a freestanding ZrO₂ membrane with (100) faces and 6 cation layers, derived from the antipolar orthorhombic Pbca polymorph (orientation given for a 10.1 × 5.3 × 5.1 Å bulk cell, each surface with 2 NH in place of 2 O per 27 Å²) was studied in r²SCAN+rVV10 (remark: not checked against measurements; the bare film is only metastable), where its reaction energy ΔE per replacement of O with NH on the pristine film, consuming NH₃ and releasing H₂O (negative if favourable) equals 0.923 eV. an unsupported 6-cation-layer (001) slab cleaved from ferroelectric o-Hf₀.₅Zr₀.₅O₂ (Pca21) (polar axis c, Hf and Zr in alternate planes, with 1 × (O replaced by N on the positive face and H⁺ added on the negative face) per 26 Å² cell) was studied in one-shot HSE06 on r²SCAN+rVV10 orbitals and geometries (remark: not checked against measurements; rough, as the bare film leaves this phase), where its formation energy per surface charge pair from the bare film and NH₃, with H₂O as byproduct (negative values are favorable) equals 3.063 eV. Within r²SCAN on r²SCAN+rVV10 geometries, a T-phase (P42/nmc) HfO₂ (001) film with 6 layers of metal ions and vacuum on both sides (planes indexed in a 3.6 Å × 3.6 Å × 5.2 Å cell, peroxide-type O adatom coverage of 2 per 25 Å² cell on each face) (remark: not checked against measurements; the bare film is only metastable; it may have no barrier to the lower form; only metastable) is found to have a surface peroxide formation energy E_f per extra O atom (bare slab reference, O₂ reservoir, negative if favorable) of 0.412 eV.